Relaxed structures from a DFT study of one triplet O2 molecule in amorphous Zr2Al2O7

They can include metastable forms, forms that only their symmetry keeps from distorting, and reference structures, such as a clean host or a free molecule. Many lattices were held, and may come from another functional. Learned potentials proposed many of the starting structures, and made any amorphous part.

A cell of the film (20 Al, 70 O and 20 Zr atoms), relaxed in r2SCAN+rVV10:
110
Lattice="10.9056 -0.0565 -0.1702 -0.058 10.5838 0.0321 -0.1712 0.032 10.5591" pbc="T T T"
Al 7.449 2.547 -0.086
O 3.364 4.981 0.063
Zr 4.151 6.893 0.212
Zr 9.949 5.384 0.316
O 6.082 6.189 0.287
Al 2.471 9.29 0.26
O 6.279 3.626 0.631
O 0.603 4.029 0.651
O 4.179 8.951 0.822
O 8.755 6.938 1.064
O 9.041 9.875 1.144
Zr 6.915 10.094 1.197
O 2.357 6.931 1.3
Zr 4.785 2.181 1.434
Zr 10.343 2.522 1.479
O 7.997 1.691 1.567
Zr 2.083 4.927 1.742
Al 6.156 5.039 1.725
O 3.175 0.954 1.847
O 6.505 8.275 1.982
O 2.033 9.365 2.013
O 5.489 0.351 2.303
O 3.349 3.421 2.331
O 9.192 4.024 2.28
O 4.684 5.892 2.314
O 0.269 0.805 2.378
O 0.193 5.974 2.404
Al 3.851 9.863 2.512
Zr 8.421 7.802 2.831
Zr 1.261 7.766 2.861
Al 9.719 10.412 2.898
O 5.813 3.46 3.011
O 7.111 5.95 2.988
O 0.786 3.341 3.115
O 10.373 8.709 3.064
O 8 9.918 3.243
Al 5.543 7.207 3.335
Zr 2.021 1.533 3.398
Zr 7.664 2.584 3.492
O 4.204 8.396 3.601
O 2.574 5.721 3.732
O 9.463 1.504 3.832
Zr 10.341 4.675 3.92
O 3.281 0.036 4.226
Zr 4.157 4.335 4.196
O 9.291 6.594 4.249
O 6.937 7.896 4.491
O 6.723 1.27 4.707
O 3.237 2.572 4.684
O 8.403 4.08 4.697
O 1.719 8.131 4.801
O 5.366 5.938 4.916
O 0.954 0.914 5.247
Zr 7.492 5.92 5.199
Al 3.485 9.055 5.221
Zr 7.091 9.851 5.168
Al 10.362 1.753 5.348
O 0.594 5.943 5.333
Al 2.357 6.5 5.352
O 9.285 9.384 5.541
Zr 4.699 1.394 5.591
O 0.028 3.473 5.723
O 5.118 9.881 5.68
O 5.355 3.406 5.758
Zr 10.469 7.691 5.883
O 2.989 5.054 6.208
O 3.653 7.499 6.267
Al 1.817 0.541 6.75
O 9.284 1.29 6.654
O 9.015 6.469 6.66
O 2.409 9.5 6.855
O 7.083 4.774 6.982
Zr 4.917 5.841 7.079
O 3.331 1.333 7.166
Zr 0.948 4.716 7.165
O 7.419 9.729 7.183
O 6.366 7.224 7.26
Al 9.16 10.088 7.287
O 5.764 1.497 7.41
Al 6.217 3.229 7.419
O 0.93 6.817 7.536
O 10.372 8.782 7.702
Al 8.541 5.29 7.867
Al 3.325 8.316 7.919
O 0.676 1.149 7.963
O 9.966 4.212 7.964
Al 6.367 8.735 8.149
O 4.904 4.147 8.3
O 4.728 9.398 8.4
Zr 9.529 2.247 8.532
O 1.956 3.779 8.479
O 7.531 2.779 8.626
O 4.127 6.793 8.684
Zr 4.539 0.802 8.845
O 9.029 0.203 8.93
Al 0.557 7.906 8.977
Al 3.476 3.903 9.305
O 2.293 8.178 9.416
Al 1.154 0.721 9.546
O 8.219 5.843 9.451
O 2.743 0.177 9.774
O 6.979 8.678 9.824
O 3.88 2.395 10.095
O -0.088 6.743 10.086
O 0.471 9.614 10.192
O 6.094 1.042 10.341
O -0.173 1.481 10.425
O 8.989 3.26 10.412
Al 7.338 7.062 10.369
Al 9.839 10.306 10.368

A cell of the film with one added O2 (20 Al, 72 O and 20 Zr atoms, net moment 2 μB), relaxed in r2SCAN+rVV10:
112
Lattice="10.7148 -0.112 -0.1172 -0.1106 10.9551 0.1812 -0.1167 0.1838 10.5795" pbc="T T T"
O 4.945 0.803 0.142
O 9.445 2.405 0.052
O 8.844 7.232 0.124
O 7.802 10.588 0.188
Zr 9.869 0.28 0.414
O 1.403 7.559 0.497
O 6.905 5.358 0.573
O 9.476 4.987 0.85
Zr 3.045 0.315 0.982
O 3.625 9.016 1.008
O 0.859 3.26 1.346
O 2.761 5.213 1.272
Al 5.324 5.044 1.358
Al 8.214 6.179 1.508
O 7.574 2.978 1.593
O 0.95 10.938 1.579
O 4.767 6.658 1.663
Zr 5.527 8.506 1.822
O 9.545 9.456 1.939
Zr 9.623 3.3 2.123
Zr 2.759 7.106 2.159
O 9.797 1.19 2.272
O 3.246 2.279 2.322
O 10.098 7.054 2.335
O 7.401 7.552 2.434
Zr 2.177 3.929 2.797
O 0.372 6.499 2.769
Al 0.47 9.753 2.761
O 5.276 4.222 2.887
O 6.425 9.883 2.956
O 8.186 5.06 3.066
O 3.174 10.869 3.209
O 1.743 8.668 3.255
O 5.666 1.458 3.54
Zr 6.788 3.175 3.461
Zr 8.341 9.047 3.542
O 0.216 4.337 3.552
O 4.234 8.104 3.626
Al 3.875 1.439 3.74
O 2.527 5.831 3.798
Al 9.57 0.921 4.001
O 8.981 2.656 4.082
Al 3.091 9.437 4.244
O 10.48 10.188 4.184
O 8.141 -0.005 4.297
Al 6.195 10.908 4.43
Al 8.213 5.943 4.56
O 1.917 2.902 4.704
O 9.141 7.461 4.668
O 6.538 6.126 5.13
O 4.65 10.026 5.073
O 7.124 8.838 5.309
Zr 0.009 3.572 5.405
O 10.562 1.169 5.524
O 3.797 1.49 5.51
Zr 5.353 7.83 5.456
O 6.849 3.4 5.569
Al 2.379 6.022 5.579
O 9.334 5.226 5.755
O 3.866 4.802 5.886
O 2.123 9.808 5.851
Al 0.438 10.502 5.947
O 6.417 0.602 5.995
O 1.078 7.301 6.082
Al 10.071 7.284 6.21
O 3.459 7.418 6.158
O 1.355 4.741 6.332
Zr 2.889 3.107 6.622
Zr 5.727 4.822 6.626
O 9.872 9.144 6.683
Zr 7.535 9.912 7.018
Zr 4.387 10.946 7.019
O 9.299 2.997 7.054
Al 2.237 8.369 7.051
O 5.532 9.131 7.093
Zr 7.194 2.168 7.245
Al 10.266 1.445 7.411
O 8.661 0.621 7.505
O 5.184 2.95 7.47
Al 9.056 4.854 7.493
O 5.62 6.614 7.518
O 1.114 2.541 7.689
O 0.672 10.961 7.724
O 9.638 6.628 7.833
O 3.357 1.305 7.997
O 7.362 4.454 8.031
O 6.057 0.237 8.316
O 3.454 9.205 8.273
O 3.191 4.156 8.539
O 7.527 8.652 8.495
Al -0.116 9.555 8.453
O 1.122 8.3 8.582
Al 1.787 0.969 8.807
Zr 5.232 8.054 8.801
O 9.643 4.554 9.134
O 0.03 1.338 9.412
Zr 4.37 2.701 9.415
O 6.736 2.378 9.484
O 3.548 7.086 9.627
O 1.242 5.314 9.734
Zr 10.472 6.598 9.805
O 9.712 9.639 9.772
Zr 0.502 3.385 9.949
Al 6.405 0.67 9.99
Al 3.036 5.38 9.956
Al 2.44 8.722 9.963
O 2.06 10.509 10.004
O 2.394 2.126 10.187
Zr 7.84 4.027 10.191
Al 8.037 8.986 10.172
O 4.554 4.386 10.537
O 6.179 8.688 10.539

A cell of the film with one added O2 (20 Al, 72 O and 20 Zr atoms, net moment 2 μB), relaxed in r2SCAN+rVV10:
112
Lattice="10.7148 -0.112 -0.1172 -0.1106 10.9551 0.1812 -0.1167 0.1838 10.5795" pbc="T T T"
O 4.974 0.66 0.087
Al 8.631 8.968 0.082
O 9.326 2.542 0.172
O 8.024 10.708 0.216
Zr 9.962 0.677 0.577
O 6.718 5.198 0.666
O 1.433 7.356 0.725
O 9.337 5.424 0.825
Zr 3.075 0.219 0.99
O 0.847 3.603 1.106
O 3.525 9.014 1.108
O 7.736 7.873 1.227
Al 4.976 4.93 1.365
O 3.086 5.103 1.466
O 4.867 6.693 1.533
Zr 5.497 8.528 1.625
O 0.978 10.931 1.566
O 7.596 3.041 1.683
Al 7.855 6.113 1.66
O 9.6 9.502 1.741
Zr 9.614 3.555 2.105
Zr 2.816 7.05 2.235
O 3.189 2.241 2.279
O 10.259 1.552 2.37
Zr 2.102 3.905 2.741
Al 0.47 9.713 2.721
O 6.3 9.846 2.83
O 5.278 4.214 2.942
O 8.113 5.116 3.145
O 3.159 10.836 3.229
O 1.681 8.603 3.269
Zr 8.277 9.037 3.352
O 5.641 1.426 3.479
Zr 6.772 3.14 3.519
O 0.202 4.521 3.511
O 6.856 7.36 3.48
O 4.173 8.136 3.535
O 8.152 0.19 3.644
Al 3.875 1.419 3.674
O 2.453 5.811 3.82
Al 9.647 0.99 3.931
O 8.989 2.745 4.075
O 10.41 10.184 4.101
Al 3.019 9.409 4.245
Al 6.314 10.91 4.327
O 9.239 7.527 4.449
Al 8.05 6.174 4.555
O 1.808 2.872 4.67
Zr 5.54 7.982 5.087
O 4.664 9.972 5.098
O 7.225 9.276 5.152
Zr -0.035 3.648 5.335
O 3.812 1.49 5.438
O 10.491 1.086 5.538
O 6.77 3.486 5.604
Al 2.438 5.989 5.592
O 9.323 5.398 5.737
O 6.668 6.3 5.75
O 2.028 9.801 5.798
O 6.549 0.635 5.867
O 3.843 4.718 5.889
Al 0.309 10.393 5.958
Al 10.133 7.151 6.052
O 1.174 7.26 6.052
O 3.637 7.378 6.114
O 1.353 4.706 6.364
Zr 2.853 3 6.543
O 9.828 8.986 6.543
Zr 5.634 4.881 6.767
Zr 4.463 10.972 6.928
O 9.384 3.072 6.964
Al 2.286 8.385 6.982
O 5.936 8.782 7.107
Zr 7.607 10.001 7.063
Zr 7.196 2.249 7.229
Al 10.246 1.423 7.407
O 8.604 0.784 7.494
O 5.142 2.925 7.495
Al 9.173 4.858 7.51
O 1.132 2.379 7.654
O 9.804 6.623 7.832
O 0.394 10.781 7.843
O 3.319 1.17 7.936
O 3.599 9.323 7.929
O 7.452 4.411 8.051
O 6.123 0.233 8.16
O 4.901 5.981 8.334
Al 10.277 9.015 8.341
O 2.968 3.887 8.525
O 1.229 8.311 8.539
O 7.222 7.155 8.564
Al 1.712 0.767 8.768
Zr 5.007 8.072 8.751
O 8.394 9.334 8.763
O 9.893 4.474 9.135
Zr 4.404 2.502 9.412
Al 3.421 5.48 9.384
O 0.023 1.391 9.484
O 6.701 2.28 9.493
O 7.852 6.623 9.487
Zr 1.037 3.517 9.642
O 1.585 5.495 9.608
O 3.401 7.319 9.699
Al 6.395 0.264 9.923
Zr -0.104 6.532 9.998
O 2.084 10.394 10.002
O 10.023 8.4 10.061
Al 2.21 8.633 10.136
O 2.44 1.969 10.172
Zr 7.718 3.929 10.198
O 5.812 9.287 10.215
O 4.514 4.281 10.38

A cell of the film with one added O2 (20 Al, 72 O and 20 Zr atoms, net moment 2 μB), relaxed in r2SCAN+rVV10:
112
Lattice="10.7148 -0.112 -0.1172 -0.1106 10.9551 0.1812 -0.1167 0.1838 10.5795" pbc="T T T"
O 4.938 0.686 0.067
O 7.844 10.572 0.149
Zr 9.907 0.243 0.358
O 8.72 7.452 0.557
O 1.484 7.574 0.564
O 6.912 5.425 0.835
Zr 3.068 0.277 0.96
O 3.144 5.141 1.026
O 3.691 9.037 0.974
O 0.98 3.283 1.189
Al 5.177 5.062 1.217
O 9.78 5.364 1.291
O 0.939 10.898 1.515
O 7.678 3.049 1.629
O 4.821 6.737 1.672
Al 8.188 6.197 1.772
Zr 5.569 8.569 1.801
O 9.557 9.438 1.89
O 3.353 2.169 1.984
Zr 9.738 3.384 1.995
O 9.727 1.202 2.13
Zr 2.823 7.164 2.125
Zr 2.407 3.866 2.611
O 5.133 4.208 2.75
Al 0.477 9.7 2.683
O 7.314 7.477 2.819
O 6.496 9.929 2.98
O 1.741 8.645 3.208
O 3.095 10.963 3.226
Zr 6.771 3.41 3.428
O 8.154 5.128 3.365
O 4.162 8.225 3.483
O 5.67 1.581 3.583
O 0.498 3.773 3.571
O 2.496 5.843 3.642
Zr 8.472 9.091 3.572
Al 3.855 1.587 3.695
Al 9.563 0.929 3.885
O 8.97 2.643 4.026
O 10.475 10.193 4.079
Al 6.295 0.078 4.213
Al 3.046 9.52 4.195
O 3.037 3.062 4.347
O 9.474 7.431 4.34
Al 7.907 6.445 4.567
O 8.058 10.918 4.631
O 6.172 6.069 5.03
O 4.701 10.011 4.981
Zr 5.301 7.879 5.164
O 7.317 8.5 5.267
O 0.02 1.257 5.442
Zr 10.565 3.252 5.362
O 3.665 1.183 5.51
O 6.732 3.394 5.548
Al 2.43 5.896 5.473
O 2.085 9.685 5.788
O 1.499 4.396 5.867
Al 0.434 10.443 5.879
O 3.526 7.366 6.03
O 6.383 0.522 6.08
O 1.094 7.064 6.146
Al 10.043 7.281 6.117
O 3.826 4.884 6.218
O 8.486 6.294 6.311
Zr 3.009 2.934 6.466
O 9.852 9.123 6.462
Zr 5.778 4.833 6.696
O 9.203 2.618 6.829
O 5.613 8.896 6.895
Zr 7.522 9.839 6.898
Al 2.279 8.26 6.983
Zr 4.363 10.773 6.991
O 10.404 4.892 7.052
Zr 7.261 2.208 7.201
Al 10.222 1.249 7.457
O 1.11 2.42 7.52
O 4.953 2.967 7.453
O 8.623 0.393 7.577
O 0.548 10.825 7.701
O 3.359 1.159 7.956
O 7.203 4.102 8.018
O 6.151 6.486 7.958
Al 8.049 6.656 8.045
O 10.016 4.395 8.13
O 3.541 9.171 8.116
O 9.812 7.322 8.162
Al 10.496 9.085 8.228
O 1.329 8.354 8.506
O 7.614 8.465 8.484
O 5.854 10.514 8.599
Al 1.771 0.802 8.72
Zr 5.299 8.181 8.779
O 2.871 4.109 8.948
O 6.683 2.071 9.285
O -0.006 1.351 9.381
Zr 4.323 2.618 9.429
O 8.531 5.663 9.439
O 3.561 7.134 9.546
Zr 0.774 3.369 9.8
O 0.918 5.459 9.812
O 9.785 9.506 9.774
Al 6.354 0.45 9.882
Al 2.697 5.619 9.859
Al 2.457 8.718 9.899
O 2.089 10.441 9.976
O 2.355 1.962 10.097
Zr 7.455 4.039 10.164
Zr 10.254 6.791 10.231
Al 8.058 9.023 10.207
O 9.375 3.081 10.402
O 5.215 4.099 10.397
O 6.221 8.707 10.544

A cell of the film with one added O2 (20 Al, 72 O and 20 Zr atoms, net moment 2 μB), relaxed in r2SCAN+rVV10:
112
Lattice="10.7148 -0.112 -0.1172 -0.1106 10.9551 0.1812 -0.1167 0.1838 10.5795" pbc="T T T"
O 4.947 0.661 0.107
O 7.875 10.618 0.178
Zr 9.926 0.287 0.36
O 8.716 7.324 0.356
O 1.468 7.51 0.585
O 6.907 5.39 0.781
Zr 3.072 0.262 0.995
O 3.138 5.119 1.016
O 3.659 8.988 0.974
O 1.002 3.326 1.206
Al 5.184 5.039 1.244
O 9.762 5.306 1.246
O 0.948 10.881 1.528
O 7.697 2.984 1.685
Al 8.165 6.188 1.715
O 4.832 6.712 1.698
Zr 5.577 8.58 1.837
O 9.561 9.374 1.854
O 3.347 2.144 2.038
Zr 9.779 3.35 2.078
O 9.806 1.201 2.167
Zr 2.847 7.133 2.153
O 7.344 7.584 2.598
Zr 2.441 3.851 2.655
Al 0.466 9.679 2.685
O 5.148 4.182 2.775
O 6.451 10.009 2.91
O 1.739 8.623 3.205
O 8.056 5.151 3.267
O 3.102 10.941 3.258
Zr 6.773 3.362 3.475
O 4.16 8.21 3.509
O 0.558 3.723 3.633
Zr 8.445 9.069 3.553
O 5.673 1.564 3.672
O 2.511 5.834 3.685
Al 3.859 1.56 3.753
Al 9.584 0.928 3.917
O 9 2.63 4.056
O 10.476 10.165 4.09
Al 6.322 0.021 4.241
Al 3.029 9.497 4.226
O 8.18 -0.008 4.381
O 3.086 3.069 4.398
O 9.372 7.413 4.429
Al 8.021 6.219 4.72
O 4.675 9.985 5.031
O 6.224 6.067 5.055
O 7.142 8.769 5.145
Zr 5.296 7.86 5.19
O 9.252 4.873 5.395
Al 2.431 5.913 5.524
O -0.063 1.206 5.552
O 3.665 1.178 5.564
Zr -0.092 3.384 5.598
O 6.844 3.454 5.615
O 2.063 9.674 5.802
Al 0.409 10.407 5.903
O 1.571 4.41 5.996
O 6.419 0.496 6.11
O 3.508 7.372 6.066
O 3.909 4.915 6.224
O 1.079 7.113 6.187
Al 9.989 7.259 6.25
O 10.04 5.247 6.439
Zr 3.077 2.964 6.514
O 8.193 6.767 6.485
O 9.829 9.117 6.536
Zr 5.81 4.883 6.769
Zr 7.537 9.785 6.916
Al 2.27 8.276 7.022
O 5.64 8.813 6.957
Zr 4.392 10.758 7.014
O 9.328 2.731 7.086
Zr 7.355 2.19 7.217
Al 10.269 1.223 7.447
O 8.639 0.419 7.518
O 1.189 2.386 7.532
O 5.076 2.988 7.476
O 0.594 10.792 7.729
O 3.431 1.17 8.002
O 7.276 4.114 8.138
O 3.531 9.181 8.134
O 6.1 6.449 8.169
Al 7.98 6.765 8.216
O 9.801 7.323 8.288
Al 10.514 9.106 8.292
O 1.325 8.333 8.566
O 7.602 8.527 8.583
O 5.84 10.511 8.62
Al 1.816 0.799 8.722
O 2.988 4.086 8.919
Zr 5.277 8.206 8.859
O 6.699 2.034 9.295
O 8.528 5.469 9.349
O 0.04 1.327 9.373
Zr 4.357 2.577 9.449
O 0.92 5.371 9.639
O 3.536 7.126 9.566
Zr 0.756 3.309 9.833
Al 2.717 5.575 9.829
O 9.794 9.587 9.803
Al 6.353 0.408 9.917
Al 2.463 8.713 9.945
O 2.111 10.443 9.994
O 2.369 1.966 10.13
Zr 10.374 6.716 10.219
Zr 7.439 3.912 10.277
Al 8.101 9.065 10.276
O 9.406 2.947 10.459
O 5.241 3.99 10.503
O 6.232 8.798 10.592

A cell of the film with one added O2 (20 Al, 72 O and 20 Zr atoms, net moment 2 μB), relaxed in r2SCAN+rVV10:
112
Lattice="10.8257 0.3642 -0.146 0.3606 10.7993 0.1118 -0.1479 0.1158 10.9302" pbc="T T T"
O 6.322 4.755 0.108
Al 7.564 10.284 0.24
O 3.303 7.333 0.291
Zr 4.875 8.826 0.26
O 4.285 10.897 0.257
O 6.578 1.052 0.653
Zr 7.386 2.925 0.713
O 10.641 4.155 0.71
O 1.632 1.948 0.934
Al 10.625 2.184 0.917
O 9.109 9.713 0.993
Al 4.854 1.48 1.097
Al 7.347 5.791 1.141
O 3.214 4.369 1.191
O 6.576 9.251 1.364
Zr 2.493 10.829 1.55
O 1.209 5.944 1.604
O 0.37 10.689 1.632
O 8.962 2.205 1.671
Al 2.493 7.172 1.894
O 5.648 2.923 1.959
O 7.975 4.461 2.044
O 6.354 6.873 2.03
O 3.762 9.113 2.119
Zr 1.519 3.912 2.248
O 3.726 1.175 2.419
O 1.442 8.384 2.737
O 8.921 7.579 2.806
Al 7.295 8.458 2.802
Zr 10.254 9.488 2.76
O 0.362 2.212 3.051
O 3.669 6.717 3.244
Zr 9.315 3.471 3.343
O 10.609 5.065 3.302
Al 5.401 6.535 3.45
O 8.106 9.9 3.602
Al 5.853 3.19 3.685
O 2.192 10.77 3.674
Al 2.982 9.12 3.792
O 2.49 4.406 3.931
O 10.318 11.087 3.91
Al 3.389 1.012 4.166
O 5.844 4.961 4.17
O 6.134 8.026 4.216
O 7.355 2.351 4.293
Zr 9.806 6.573 4.357
Al 0.577 0.951 4.506
O 8.519 4.945 4.638
O 4.712 2.207 4.674
O 10.487 8.556 4.708
O 4.287 10.104 4.718
Zr 8.231 0.432 4.875
O 9.905 2.309 5.075
Zr 2.788 5.907 5.097
O 2.586 8.086 5.194
O 2.118 1.79 5.27
Al 5.702 9.338 5.37
O 0.83 6.074 5.708
O 6.659 10.797 5.755
O 8.364 7.055 5.943
Zr 7.135 5.368 6.004
O 0.997 10.501 6.137
O 4.664 6.146 6.346
Zr 0.974 8.455 6.367
Zr 5.609 1.894 6.5
Al 9.884 3.064 6.616
O 8.868 9.889 6.646
O 2.668 4.548 6.73
Al 2.21 2.697 6.804
O 5.912 3.889 6.753
O 8.539 4.062 7.007
O 5.776 8.647 7.02
O 0.569 3.463 7.102
Al 8.982 8.19 7.118
Al 4.354 4.531 7.321
O 10.579 7.601 7.478
O 4.854 0.362 7.644
O 7.298 1.449 7.602
O 3.918 2.674 7.591
Al 0.493 0.275 7.684
O 9.897 1.663 7.665
O 2.379 7.329 7.743
Zr 0.837 5.453 7.812
Zr 7.115 10.209 8.047
O 1.942 1.197 8.051
Zr 4.51 7.469 8.093
O 7.194 5.843 8.24
O 8.075 8.381 8.601
O 0.642 9.528 8.557
Al 8.386 4.618 8.661
O 4.227 5.425 8.831
Al 8.641 1.69 8.942
O 9.97 5.329 8.931
Zr 3.662 0.862 9.092
O 3.707 9.122 9.176
O 2.137 3.691 9.383
Al 7.312 7.097 9.469
O 7.953 3.221 9.646
O 8.527 10.853 9.637
O 1.336 6.021 9.713
Zr 1.807 8.105 9.695
O 1.165 3.025 9.814
O 5.653 7.478 9.871
O 6.165 10.067 9.879
O 9.989 1.636 10.217
O 4.419 2.486 10.373
Zr 4.238 4.484 10.645
O 10.818 8.287 10.617
Zr 10.447 10.357 10.587
Zr 10.525 6.186 10.829
O 8.307 6.541 10.839
O 1.761 9.904 10.799

A cell of the film with one added O2 (20 Al, 72 O and 20 Zr atoms, net moment 2 μB), relaxed in r2SCAN+rVV10:
112
Lattice="10.8257 0.3642 -0.146 0.3606 10.7993 0.1118 -0.1479 0.1158 10.9302" pbc="T T T"
O 4.227 10.702 0.115
O 1.843 1.605 0.205
O 6.275 4.726 0.196
O 6.791 1.072 0.267
Zr 4.942 8.768 0.256
Al 7.593 10.202 0.33
O 3.477 7.024 0.363
O 10.935 4.049 0.513
Al 10.77 2.187 0.656
Zr 7.332 2.847 0.655
O 9.162 9.677 1.045
Al 7.384 5.755 1.156
Al 4.218 2.631 1.347
O 3.402 4.219 1.348
O 9.089 2.271 1.466
O 1.321 5.921 1.499
O 6.538 9.339 1.546
O 0.452 10.709 1.549
Zr 2.533 10.785 1.471
Al 2.533 7.235 1.91
O 8.039 4.453 2.039
O 6.323 6.829 2.011
O 5.76 2.844 2.142
O 3.638 8.94 2.09
Zr 1.533 4.007 2.337
O 3.386 1.538 2.421
O 1.258 8.247 2.676
O 0.512 2.182 2.821
Zr 10.325 9.465 2.775
O 8.87 7.71 2.875
Al 7.192 8.42 2.9
Zr 9.359 3.407 3.213
O 10.593 5.086 3.162
O 3.668 6.623 3.245
Al 5.396 6.408 3.458
O 2.219 10.695 3.684
Al 3.189 9.187 3.82
Al 5.963 3.088 3.859
O 10.142 11.15 3.852
O 2.462 4.414 4.016
O 7.577 9.833 4.074
Al 3.43 1.103 4.164
O 5.909 4.878 4.202
O 7.509 2.311 4.31
Zr 9.791 6.572 4.327
O 6.075 7.842 4.269
Al 0.583 0.954 4.445
O 4.554 10.171 4.442
O 8.578 4.925 4.611
O 4.767 2.158 4.809
O 10.423 8.633 4.752
Zr 8.18 0.432 5.037
O 10.1 2.463 4.962
Zr 2.763 5.987 5.11
O 2.577 8.147 5.088
O 2.1 1.822 5.232
Al 6.01 9.424 5.208
O 0.767 6.111 5.615
O 8.409 7.022 5.935
Zr 7.157 5.336 5.985
O 0.877 10.586 6.107
O 6.541 10.922 6.084
O 4.617 6.114 6.269
Zr 0.989 8.545 6.339
Al 9.851 3.096 6.534
O 2.579 4.597 6.708
O 8.814 9.9 6.723
O 3.744 10.827 6.656
Zr 5.485 1.867 6.841
Al 2.107 2.738 6.789
O 5.867 3.875 6.771
O 5.818 8.682 6.944
O 8.498 4.058 6.976
O 3.256 9.767 7.049
O 0.494 3.526 7.123
Al 8.984 8.188 7.107
Al 4.283 4.525 7.267
O 9.767 1.654 7.516
O 10.623 7.69 7.461
O 2.372 7.284 7.583
Al 0.426 0.353 7.696
O 7.269 1.48 7.716
O 3.757 2.778 7.653
Zr 0.796 5.492 7.719
Zr 4.574 7.452 7.971
O 1.773 1.395 8.089
O 7.159 5.824 8.228
Zr 7.079 10.191 8.18
O 4.915 0.605 8.401
O 0.762 9.557 8.526
Al 8.383 4.621 8.634
O 8.055 8.296 8.556
O 4.17 5.428 8.748
O 9.95 5.402 8.848
Al 8.631 1.644 8.944
O 3.725 8.733 9.27
Zr 3.348 1.424 9.505
Al 7.305 7.072 9.495
O 1.48 5.845 9.63
Zr 1.803 7.992 9.585
O 8.612 10.729 9.579
O 8.072 3.243 9.657
O 10.093 1.506 10.035
O 5.588 7.164 9.959
O 6.393 9.543 10.026
O 10.745 8.137 10.399
O 4.262 2.922 10.491
Zr 10.478 10.249 10.569
Zr 4.256 5.312 10.711
Zr 10.59 6.088 10.74
O 8.329 6.47 10.834
O 1.753 9.523 10.93

A cell of the film with one added O2 (20 Al, 72 O and 20 Zr atoms, net moment 2 μB), relaxed in r2SCAN+rVV10:
112
Lattice="10.8257 0.3642 -0.146 0.3606 10.7993 0.1118 -0.1479 0.1158 10.9302" pbc="T T T"
O 6.564 4.769 0.037
O 8.536 6.377 0.076
Zr 4.863 8.831 0.335
Al 7.613 10.197 0.271
Al 10.7 2.241 0.42
O 10.877 4.1 0.405
O 3.417 7.195 0.354
O 4.153 10.752 0.374
O 1.705 1.855 0.507
O 6.93 1.028 0.567
Zr 7.36 2.874 0.653
O 3.468 4.175 0.982
Al 4.208 2.542 1.13
O 9.175 9.613 1.054
O 10.793 0.412 1.236
O 9.19 2.446 1.405
O 6.639 9.076 1.388
Zr 2.052 0.099 1.484
O 1.42 5.828 1.461
Al 7.52 5.846 1.501
O 5.822 6.474 1.732
O 5.671 2.973 1.997
Zr 1.59 3.802 1.981
Al 2.45 7.275 1.956
O 7.753 4.276 2.349
O 3.505 8.938 2.268
O 0.965 8.185 2.411
O 3.224 1.882 2.475
O 8.321 7.053 2.744
Zr 10.36 9.797 2.796
O 5.974 0.646 2.921
Al 7.345 8.536 2.91
O 0.619 2.234 2.985
O 10.551 5.097 2.967
O 5.354 10.708 3.099
Zr 9.489 3.33 3.312
O 3.576 6.535 3.282
Al 5.329 6.524 3.425
Al 6.288 3.402 3.599
O 1.899 10.539 3.628
O 8.283 9.802 3.68
O 9.847 0.65 3.885
O 2.601 4.175 3.882
Al 3.009 9.213 4.007
Al 3.255 2.535 4.124
O 6.053 8.062 4.091
Zr 9.792 6.49 4.219
O 6.04 5.109 4.255
O 7.586 2.353 4.374
Al 0.71 1.008 4.571
O 10.384 8.554 4.623
O 4.923 2.604 4.65
O 8.752 4.84 4.729
O 2.244 7.9 4.938
Zr 8.198 0.37 5.066
O 10.405 2.697 5.063
Zr 2.697 5.851 5.092
O 4.058 9.744 5.229
O 2.216 1.884 5.391
Al 5.654 9.264 5.42
O 0.703 5.862 5.624
O 6.565 10.785 5.675
O 8.301 7.028 5.895
Zr 7.263 5.276 6.038
O 1.028 10.514 6.161
O 4.48 6.146 6.323
Zr 0.859 8.472 6.31
Zr 5.539 1.896 6.521
Al 9.978 3.091 6.643
O 8.775 9.781 6.715
O 2.601 4.528 6.797
O 5.907 3.909 6.851
Al 2.187 2.658 7.033
O 8.588 3.997 7.065
O 5.903 8.567 7.056
Al 8.867 8.074 7.182
O 9.779 1.51 7.378
Al 4.318 4.522 7.41
O 10.526 7.594 7.397
O 7.27 1.359 7.504
O 0.585 3.389 7.516
O 3.907 2.704 7.648
O 2.337 7.389 7.603
Al 0.498 0.28 7.746
O 4.859 0.391 7.77
Zr 0.771 5.447 7.796
Zr 4.497 7.459 8.016
Zr 7.039 10.143 8.123
O 1.933 1.198 8.182
O 7.229 5.795 8.289
O 0.664 9.501 8.559
Al 8.399 4.554 8.714
O 8.022 8.284 8.706
Al 8.63 1.566 8.8
O 9.917 5.424 8.938
O 4.252 5.498 8.888
O 3.717 8.949 9.229
Zr 3.703 0.964 9.307
O 8.064 3.09 9.601
O 1.439 5.956 9.616
Al 7.334 6.966 9.618
Zr 1.819 8.067 9.615
O 8.539 10.739 9.594
O 10.15 1.472 9.844
O 5.63 7.358 9.966
O 6.134 9.989 9.978
O 4.452 2.445 10.353
O 10.765 8.195 10.379
Zr 10.461 10.233 10.565
Zr 10.578 6.193 10.792
Zr 4.555 5.562 10.921
O 1.728 9.692 10.931
